Compound & Symmetry & System & Method & Remark & Result \\
\hline
Mo3Si & Pm-3n, No. 223 & V_Mo-V_Si divacancy & r²SCAN & not checked against measurements & complex binding energy (Si vacancy and Mo vacancy, isolated defects minus complex) -0.14 eV \\
reaction Ti(N(CH3)2)(NH2)* → Ti(N(CH3)2)(NH)* + H* on N/Ti-terminated TiN(100) & - & - & r2SCAN+rVV10//rev-vdW-DF2 & this method puts whole depositions too far uphill & energy change of the surface reaction, each species adsorbed on its own 0.59 eV \\
amorphous Si3N4 with 4.3×10¹⁴ cm⁻² NH2 and 4.3×10¹⁴ cm⁻² NH & - & benzotriazole adsorbed, supercell area 1.16 nm², p_gas = 10 Pa & transition-state theory on rev-vdW-DF2//r2SCAN+rVV10 & not checked against measurements; one patch of a glass that a learned potential made; the slab has a lower form & log10 θ_mol,eq (fractional, non-reactive) at 250 °C -3.9 \\
gaseous ZrH3 & - & - & PBE0-D3(BJ) & - & dipole moment 1.41 D; orbital energy of the HOMO -5.52 eV; theoretical HOMO-LUMO separation 3.26 eV; zero-point vibrational energy (ZPVE) 39.1 kJ/mol; standard molar entropy at 298 K 244 J/(mol K); harmonic wavenumber of the most intense infrared absorption 1634 1/cm \\
amorphous phase of In-Ga-Zn-O with 2:1:3 cation stoichiometry & - & In atom (bonded to 5 O; 2.99 Å from the defect) at an O vacancy (charge +2; the missing O was bonded to 2 In and 2 Zn; nearest metals Zn at 2.5 Å, Zn at 2.5 Å, In at 2.5 Å, In at 3.0 Å and Zn at 3.1 Å) & r²SCAN & such values missed their lab check, which had only other elements; a learned potential made the glass & ¹¹⁵In NQCC (C_Q) 316 MHz; asymmetry η_Q of the quadrupole coupling tensor 0.63 \\
AlN(10-10) passivated with one NH2 group on every outermost Al and one H atom on every outermost N & - & band of the rock of CH3 bonded to N (mixed with the Hf-N stretch of N bonded to two C and Hf; the 3rd highest in wavenumber of 3 such; one mode per cell) at the reacting site after the step N-H* + Hf(NMe2)4 → N-Hf(NMe2)3* + HNMe2, computational cell 0.9 nm² in area & PBEsol & the product may have lower forms & ν̃_harm 514 1/cm \\
decomposition of Ti(N(CH3)2)4* to Ti(N(CH3)2)3* and N(CH3)2* on the aluminum-terminated (110) surface of Al3Ti & - & - & r2SCAN+rVV10//rev-vdW-DF2 & the same calculation in rev-vdW-DF2 missed its lab check; the barrier may be too low, as DFT didn't follow the whole path & barrier height from the adsorbed reactant to the transition state 0.55 eV; saddle-point energy with respect to the gaseous reactant -1.16 eV \\
interstitial O in a-InGaZnO4 at a reduced density of 5.53 g/cm³ & - & at a site where it rests at charge 0 as a peroxide ion, with O bonded to Ga at 1.91 Å, Zn at 2.02 Å, and O bonded to Zn at 1.90 Å, In at 2.20 Å, Fermi level at the conduction band minimum, against ½O2 & DD-PBE0 & a learned potential made the glass; not checked against measurements, and a related check on crystals missed; one site in one model & energy of formation for charge state 0 1.12 eV; energy of formation for charge state -2 -2.20 eV \\
OH-containing amorphous SiO2 (OH/Si molar ratio 1/6, cell composition Si36O75H6) & - & reaction Si-OH + H2O → Si-OH + H2O of one molecule with one Si-OH bond, at one typical 1.6 Å bond of the attacked SiO4 unit, leaving O attached to 1 H and 1 Si, its other bond at 126° to this one & r2SCAN+rVV10 & the glass is a bond-switching model; an exchange, so it measures only a rearrangement of the glass & ZPE of products minus ZPE of reactants (free gas and empty glass as reactants, by-product removed to the gas phase) 0.00 eV \\
amorphous SiO2 slab terminated by 4.1 F per nm² & - & reaction HfCl4 → HfCl3* + Cl* (opening one of the surface's Si-O bonds), 1.45 nm² of surface per supercell & r2SCAN+rVV10 & one patch of a glass that a learned potential made; the slab has a lower form & length of the new Hf-O bond in the product 1.92 Å; length of the new Cl-Si bond in the product 2.02 Å \\
VF4 & P21/c & - & r2SCAN+rVV10//rev-vdW-DF2 & has imaginary modes; open d shells are described poorly without a U; only collinear orders in a small cell were searched & total magnetic moment per formula unit 0.00 μ_B; site magnetic moment (max.) 0.94 μ_B \\
single Mo adatom on Cu(100) with both in-plane lattice constants reduced by 3% & - & - & r2SCAN+rVV10 & not checked against measurements & minimum activation energy for surface diffusion by hopping 0.374 eV \\
ordered Ge0.25Si0.75 & P-4m2, No. 115 & sodium incorporated on the silicon sublattice (Na_Si), chemically ordered alloy, 2g lattice site, coordination shell of 2 Si and 2 Ge with mean radius 2.38 Å & r2SCAN with HSE06 band edges & a further charge may be stable; this method missed its lab check & maximum stable charge state, q_max 1 e \\
reaction of BCl3 with CH3OH to form BCl2OCH3 and HCl in the gas phase & - & - & CCSD(T)//ωB97X-D3(BJ) & - & ΔH_rxn at 298 K -69.9 kJ/mol \\
polar orthorhombic ZrO2 (space group Pca2_1) with 6.25% of the cations replaced by Gd and 3.12% of the anions replaced by F & - & at zero stress, single quasirandom Zr30Gd2O62F2 supercell without domain walls, tensor axes: 1 long axis, 3 along P (P = 0 in fluorite) & PBEsol & not checked against measurements & e33 piezoelectric coefficient -1.46 C/m²; e31 piezoelectric coefficient -1.47 C/m²; e32 piezoelectric coefficient -1.63 C/m²; e15 piezoelectric coefficient -0.24 C/m²; e24 piezoelectric coefficient 0.80 C/m² \\
bare Ir(111) & - & surface Ir atom (bonded to 9 Ir, and to Mo of the adsorbate; level with the adsorbate-free surface's top heavy atom) beside intact adsorbed MoOCl4, coverage 0.98 per nm² & RPBE ΔSCF on r2SCAN+rVV10 geometries & its lab check passed, but had no case like this; partly dissociated, with a bond stretched by over 18%; at best metastable, as a reacted form is lower & Ir 4f7/2 XPS peak position on a Fermi-referenced binding-energy scale calibrated with one measured line 60.54 eV; Ir 4f7/2 CLS relative to the substrate component -0.27 eV \\
SiI3 adsorbed on Mo(321) & - & - & rev-vdW-DF2 & this method missed its lab check; some starts fell apart, so it may be short-lived & ΔE_form with HI, SiH4 and H2 gases as the energy reference -4.90 eV \\
amorphous In-Ga-Zn oxide (In:Ga:Zn = 3:1:1) & - & O atom (neighbours Zn at 1.99 Å (which has 3 O), In at 2.07 Å (6 O), In at 2.19 Å (6 O), In at 2.47 Å (7 O); 2.87 Å from the defect) at interstitial H (charge -1; as H on metal; nearest metals Zn at 1.6 Å, Zn at 1.7 Å, In at 2.6 Å, In at 2.7 Å and In at 3.5 Å) & r²SCAN & not checked against measurements; a learned potential made the glass; usually not the lowest form at this charge; includes a lasting rearrangement of the glass; without the cell's charged background, about 0.2 eV higher per unit of positive charge; with the core hole its sign may differ & initial-state O 1s binding energy relative to the average for oxygen in the defect-free film -0.48 eV; initial-state O 1s core-level shift (CLS) from the same atom's binding energy in the pristine structure -0.29 eV \\
H-passivated Si(110) & - & neutral Pb atom on Si's site, slab model with a 1.25 nm² lateral cell & r2SCAN+rVV10 & this method missed its lab check & E_seg (layer 6 → top layer), negative if favorable 0.11 eV; ΔE_seg(L6→L2), negative for favourable segregation -0.14 eV; segregation energy from the sixth atomic layer to the third atomic layer, negative if favourable -0.04 eV; ΔE_seg (L6 → L4), <0 favourable -0.02 eV \\
gas-phase reaction MoCl4(PMe3)2 → MoCl3(PMe3)2 + Cl & - & - & ωB97M(2)//PBE0-D3(BJ) & - & DH_298 (bond dissociation enthalpy) 320.4 kJ/mol \\
bond scission of adsorbed Ru(C2H5)Cl3 that gives RuCl3* and C2H5* on the Al-terminated (100) surface of RuAl & - & - & r2SCAN+rVV10//rev-vdW-DF2 & the same calculation in rev-vdW-DF2 missed its lab check & barrier height from the adsorbed reactant to the transition state 1.76 eV \\
N on O's site in amorphous In2O3 & - & at an O site originally bonded to In at 2.17 Å, In at 2.18 Å, In at 2.29 Å, In at 2.37 Å, Fermi level at the conduction band minimum, against ½N2 and ½O2 & DD-PBE0 & a learned potential made the glass; not checked against measurements, and a related check on crystals missed; one site in one model & energy of formation for charge state +1 4.69 eV; energy of formation for charge state -1 4.54 eV \\
rutile SnO2 & P42/mnm & Mg on Sn's site & r²SCAN & the spin is unsure & number of unpaired spins in charge state +1 1; number of unpaired spins in charge state 0 0.0; number of unpaired spins in charge state -1 1; number of unpaired spins in charge state -2 0.0 \\
hydroxylated m-HfO2(-111) with terminal and bridging OH coverages of 2.3 and 2.3 nm⁻² & - & intact adsorbed benzotriazole, 0.76 nm⁻² coverage & r2SCAN on r2SCAN+rVV10 geometries & - & vacuum level with the adsorbate relative to that of the adsorbate-free surface -0.79 eV \\
Si(100)-(2×1) bearing one H and one OH per dimer, with the OH groups lined up along one side of the row & - & etch step (*Si)2(*SiH)Si(OH) + HBr(g) → (*Si)2SiBr(OH) + *SiH2 (HBr breaking the Si-Si dimer bond), periodic surface cell, 1.18 nm² in area & HSE06-D3(BJ)//r2SCAN+rVV10 & r2SCAN+rVV10 missed its lab check on barriers & activation energy E_a, referenced to the adsorbed state 1.10 eV; relative energy of the transition state, with the separated reactants as zero 0.59 eV; backward reaction barrier 1.63 eV \\
Al(001)/P4mm-KNbO3(001)/Al(001) junction in short circuit & - & 16 cation planes thick, ending in NbO2 below and KO above, fcc Al strained to fit the film, abrupt single-domain model, polarized away from the top interface, planes counted from the interface that the polarization points away from & r2SCAN+rVV10 & not checked against measurements; an electrode reconstructed & out-of-plane polar off-centering of cations relative to anions in cation plane 7 0.07 Å; out-of-plane polar off-centering of cations relative to anions in cation plane 8 0.12 Å; out-of-plane polar off-centering of cations relative to anions in cation plane 9 0.07 Å; out-of-plane polar off-centering of cations relative to anions in cation plane 10 0.12 Å; out-of-plane polar off-centering of cations relative to anions in cation plane 11 0.07 Å; out-of-plane polar off-centering of cations relative to anions in cation plane 12 0.10 Å \\
HBr on hydroxylated monoclinic ZrO2(-111) with 4.5 bridging OH per nm² & - & non-dissociative adsorption, θ = 0.75 nm⁻² & r2SCAN+rVV10 & at best metastable, as a reacted form is lower in r2SCAN+rVV10 & distortion energy of the surface on adsorption 0.03 eV; energy cost of distorting the adsorbate from its free geometry to its adsorbed geometry 0.00 eV; interaction energy of the deformed adsorbate and surface -0.47 eV; nonlocal vdW term of the adsorption energy -0.18 eV; ΔZPE of adsorption 0.04 eV; highest harmonic ν̃ of the adsorbate 2599 1/cm \\
H/Co(0001) (θ = 1 ML, fcc hollows) & - & reaction SiMe3(NMe2) → C5H14NSi* + H* (by C-H scission; SiMe3(NMe2) = (dimethylamino)trimethylsilane), supercell area 0.84 nm², p_gas = 10 Pa & transition-state theory on rev-vdW-DF2//r2SCAN+rVV10 & this method missed its lab check on sticking probabilities; another reaction may be faster; assumes that the H is carried off; its electronic state is in doubt & log10(net TOF / s⁻¹) at 150 °C, without competing reactions -15.4; log10(net TOF / s⁻¹) at 250 °C, without competing reactions -12.4; log10(net TOF / s⁻¹) at 350 °C, without competing reactions -10.4; log10(net TOF / s⁻¹) at 450 °C, without competing reactions -8.9 \\
amorphous phase of In-Ga-Zn-O with 2:1:1 cation stoichiometry & - & In atom (neighbours O at 2.08, 2.12, 2.15 and 2.28 Å; nearest metal Ga at 3.06 Å; 1.82 Å from the defect) with the most spin in its sphere at an O vacancy (charge +1; the missing O was bonded to 3 In; nearest metals In at 1.8 Å, In at 2.1 Å, In at 2.3 Å, In at 3.1 Å and Ga at 3.3 Å) & LAK on r2SCAN geometries & a learned potential made the glass; it may ionize in a larger cell; this form is never the stable one in HSE06 & site-projected s spin magnetisation (PAW sphere) 0.111 electrons; p spin population ρ_p inside the atom's PAW sphere 0.071 electrons; on-site d spin population (PAW sphere) 0.002 electrons \\
gaseous Ir(cod)Cp & - & 10 Pa in 100 Pa of N2, cod: 1,5-cyclooctadiene & unimolecular rate theory on PBE0-D3(BJ) & the same calculation in ωB97M-V missed its lab check on main-group rates; faster routes may be missing & lg(k_upper / s⁻¹) at 100 °C, one-step unimolecular decomposition, sum over channels -34.1; lg(k_upper / s⁻¹) at 200 °C, one-step unimolecular decomposition, sum over channels -23.2; lg(k_upper / s⁻¹) at 300 °C, one-step unimolecular decomposition, sum over channels -16.1; lg(k_upper / s⁻¹) at 400 °C, one-step unimolecular decomposition, sum over channels -11.0; temperature for an upper-limit total one-step unimolecular decomposition rate of 0.01 s⁻¹ 705 °C \\
Zn-Nb co-doped wurtzite GaN with 16.7% Zn and 8.33% Nb on the cation sites & - & σ = 0, single SQS configuration, Ga36Zn8Nb4N48 & HSE06 & not checked against measurements & longitudinal bulk acoustic wave velocity along the c axis, open circuit 7.55 km s⁻¹ \\
ZrB2 & P6/mmm, No. 191 & AlB2 structure, sheared on the (0001) plane in the [2-1-10] direction, all other stresses zero & r²SCAN & - & relative volume change at 21% shear strain 4.6 % \\